Simulation summary

The point defect Sr<sub>Ba</sub> (10-fold site) in Ba<sub>2</sub>CdS<sub>3</sub> (Pnma) (sublattice concentration 1/16) was studied in vdW-DF3-opt1, where its theoretical maximum gap around the Fermi energy equals 2.003 eV and its theoretical occupied-unoccupied gap equals 2.003 eV.
The point defect Sc<sub>Hf</sub> in Be<sub>2</sub>Hf (P6/mmm) (sublattice concentration 1/12) was studied in DFT-HSE06, where its ΔE<sub>sub</sub> equals 0.4 eV.
P substituting for Te in Rb2ZnTe2 (Ibam) (1 in 12) was studied in r2SCAN+rVV10 (remark: doubtful: it includes the strain energy of another functional's geometry), where its ΔE<sub>sub</sub> equals 2.1 eV.
Within DFT-HSE06, the point defect Sb<sub>Se</sub> (next to 2 Mn) in CsGdMnSe<sub>3</sub> (Cmcm) (sublattice concentration 1/18) (remark: not the ground state) is found to have a theoretical maximum gap around the Fermi energy of 1.007 eV, a total spin magnetic moment of the cell of 71 Bohr magnetons and a largest on-site spin moment of 6.895 Bohr magnetons.
Within DFT-r2SCAN, Zr substituting for In in In2Ge2O7 (Fd-3m) (1 in 8) is found to have a lattice parameter a of 9.774 Å, a mean dopant–neighbour distance over the 2 closest atoms of 2.104 Å and a per-atom volume change ΔV/V<sub>0</sub> of 1.066 %.
the HfFe<sub>4</sub>Ge<sub>2</sub> (100) surface (P4<sub>2</sub>/mnm) (thickness t = 10.4 Å) was studied in r2SCAN+rVV10, where its magnetic moment equals 1.5 μB/atom.
Within DFT-PBEsol, the Rb<sub>2</sub>NiH<sub>4</sub> (100) surface (I4/mmm) (thickness t = 5.9 Å) is found to have an ionization potential of 3.2 eV.
Within HSEsol, a 2D sheet of La<sub>2</sub>SnI<sub>2</sub> (P-3m1) (2 layers thick) is found to have a theoretical E<sub>gap</sub> of 0.5 eV.
beta-manganese tetraborate was studied in DFT-PBEsol, where its largest on-site spin moment equals 4.481 Bohr magnetons.
Within DFT-HSE06, a slab cut parallel to the (100) plane of Y<sub>2</sub>Mo<sub>2</sub>Ge<sub>2</sub>C (thickness ≈ 9 Å, indices referred to the ordered cell) is found to have a theoretical E<sub>gap</sub> of 0.0 eV.
Te substituting for Mg in chalcopyrite MgSiAs2 (I-42d) (1 in 10) was studied in DFT-HSE06 (remark: doubtful: a label or description may not fit the structure that was computed), where its mean dopant–neighbour distance over the 4 closest atoms equals 2.872 Å.
Within DFT-r2SCAN, the (10-10) surface of Sc3RhAl3Sn2 (P-62m) (6.0 Å film) is found to have an average DOS within approximately ±0.2 eV of the Fermi level of 0.588 states/eV per atom.